DFT results

MoReS<sub>4</sub>, sheet, -0.5% uniaxial strain in its plane, at right angles to a shortest lattice vector by MS2 => density of states within about 0.2 eV of the Fermi energy 0.541 states/eV per atom
orthorhombic PtPd<sub>2</sub> (space group Immm, No. 71) by PBE => density of states within about 0.2 eV of the Fermi energy 2.078 states/eV per atom, mean carrier speed at the Fermi energy 2.730 10⁵ m/s
monoclinic Co<sub>4</sub>HfZrSi<sub>4</sub> (space group C2/m, No. 12), +3.6% shear strain between [001] and [010] by PBEsol => density of states within about 0.2 eV of the Fermi energy 0.555 states/eV per atom
B2 CoFe (space group Pm-3m) by PBE => density of states within about 0.2 eV of the Fermi energy 0.641 states/eV per atom, spin polarization near E<sub>F</sub> -53.65 %, highest spin magnetic moment among all atomic sites 2.848 μB; vs measured: ordered moment = 2.9 μB (for Fe, ordered alloy, neutron diffraction and magnetometer)
trigonal WMoN<sub>2</sub> (space group P-3m1, No. 164), +2% biaxial strain in the (11-20) plane, other dimensions held by revPBE => density of states within about 0.2 eV of the Fermi energy 0.470 states/eV per atom, mean carrier speed at the Fermi energy 6.992 10⁵ m/s
bcc molybdenum by PBEsol => density of states within about 0.2 eV of the Fermi energy 0.621 states/eV per atom, mean carrier speed at the Fermi energy 7.932 10⁵ m/s, polycrystalline shear modulus in the Voigt-Reuss-Hill approximation 124.5 GPa, VRH-averaged elastic modulus E 325.2 GPa, elastic stiffness constant C<sub>11</sub> 491.5 GPa, elastic stiffness constant C<sub>12</sub> 173.6 GPa; vs measured: shear modulus = 116 GPa (bcc), Young's modulus = 317 GPa (bcc, 293 K), C11 = 460 GPa (bcc), C12 = 176 GPa (single crystal, 293 K, ultrasonic)
cubic MgLi<sub>2</sub>Sn (space group Fm-3m, No. 225) by LDA => density of states within about 0.2 eV of the Fermi energy 0.215 states/eV per atom, mean carrier speed at the Fermi energy 8.219 10⁵ m/s
RbBi2 (space group Fd-3m), on the lattice of CsBi2 by PBEsol (remark: doubtful) => density of states within about 0.2 eV of the Fermi energy 0.657 states/eV per atom
Ni2SeS (space group P-6m2), +1% uniaxial strain along [1-100] by PBE => density of states within about 0.2 eV of the Fermi energy 0.666 states/eV per atom, mean carrier speed at the Fermi energy 3.572 10⁵ m/s, E<sub>strain</sub> 0.301 meV per atom, applied uniaxial stress (σ > 0 for tension) 0.646 GPa
LaNi2Si (space group R-3m) by PBEsol => density of states within about 0.2 eV of the Fermi energy 0.706 states/eV per atom, mean carrier speed at the Fermi energy 4.259 10⁵ m/s
orthorhombic SnSi<sub>3</sub>C<sub>2</sub>Ge<sub>2</sub> (space group Pmm2, No. 25), -0.75% uniaxial strain along [010] by PBE => density of states within about 0.2 eV of the Fermi energy 0.343 states/eV per atom
alpha-Ti (space group P63/mmc), +1.6% biaxial strain in the (0001) plane by PBE => density of states within about 0.2 eV of the Fermi energy 1.109 states/eV per atom, mean carrier speed at the Fermi energy 2.676 10⁵ m/s, E<sub>strain</sub> 5.274 meV per atom, average in-plane normal stress (+ tensile, − compressive) 2.940 GPa
tetragonal Ta<sub>4</sub>WC<sub>5</sub> (space group I4/m, No. 87), +4.5% uniaxial strain along [001] by r²SCAN => density of states within about 0.2 eV of the Fermi energy 0.355 states/eV per atom
tetragonal Li<sub>2</sub>BiNbSe<sub>6</sub> (space group P4/m, No. 83), at 1 GPa by LDA => density of states within about 0.2 eV of the Fermi energy 0.357 states/eV per atom
hexagonal dinickel silicide, at 10 GPa by SCAN (remark: doubtful: the average over energy may be far from the value at the Fermi level itself, and can even change the other way) => density of states within about 0.2 eV of the Fermi energy 0.532 states/eV per atom
trigonal CrMoN<sub>2</sub> (space group P-3m1, No. 164), +1% biaxial strain in the (10-10) plane, other dimensions held by PBE (remark: doubtful) => density of states within about 0.2 eV of the Fermi energy 0.706 states/eV per atom, mean carrier speed at the Fermi energy 4.236 10⁵ m/s, E<sub>strain</sub> 4.766 meV per atom, average in-plane normal stress (+ tensile, − compressive) 8.478 GPa